Task: estimate the PBEsol result for the (010) surface of NaSc2AgO4 [C2/m] (6.4 Å film).
Answer: γ_surf 1.20 J m⁻²

Task: estimate the EAM (force field) result for the (100) surface of Fe4Co [C2/m] (6.9 Å film).
Answer: γ_surf 1.65 J m⁻²

Task: estimate the PBEsol result for the (11-20) ordered Ga0.5Al0.5As surface [#156] (t_film = 4.0 Å).
Answer: γ_surf 0.60 J m⁻²

Task: estimate the MACE-MPA-0 (machine-learned potential) result for the (001) IrPt4 surface [#87] (t_film = 3.9 Å).
Answer: γ_surf 2.00 J m⁻²

Task: estimate the r²SCAN result for the (100) surface of B3Al2As5 [C2] (12.4 Å film).
Answer: γ_surf 1.56 J m⁻²

Q: What does PET-OMat-S+D3(BJ) (machine-learned potential) give for the (100) LiSiNO surface [#29] (t_film = 13.0 Å)?
A: The γ_surf is 1.97 J m⁻².

Q: What does PBEsol give for the (10-10) Ir2AlSi2 surface [#164] (t_film = 10.7 Å)?
A: The γ_surf is 2.08 J m⁻².

Q: What does PBE give for the (111) antifluorite Li2S surface [#225] (t_film = 13.2 Å)?
A: The γ_surf is 0.33 J m⁻².

Task: estimate the PBEsol result for the (001) CaBi2 surface [#63] (t_film = 4.5 Å).
Answer: γ_surf 0.57 J m⁻²

Q: What does PBE give for the (001) surface of HfGe2 [Cmcm] (5.6 Å film)?
A: The γ_surf is 1.33 J m⁻².

Task: estimate the r²SCAN result for the (010) surface of TiPtNiAl3 [Amm2] (7.8 Å film) (remark: doubtful: it includes the strain energy of another functional's geometry).
Answer: γ_surf 1.81 J m⁻²

Task: estimate the r²SCAN result for the (11-20) NaLaOSe surface [#160] (t_film = 8.0 Å) (remark: doubtful: it includes the strain energy of another functional's geometry).
Answer: γ_surf 0.46 J m⁻²